Calculated properties

## perovskite CaTiO₃ with 2 substitutional In_Ti and 1 V_O in 8 formula units, lowest-energy configuration found, zero stress, space group P1, pseudocubic axes with a ≤ b ≤ c
PBEsol on r2SCAN+rVV10 geometries results
remark: this method missed its lab check
electronic dielectric constant along a: 5.45
bb component of the electronic dielectric tensor: 5.25
optical dielectric constant along the c axis: 5.32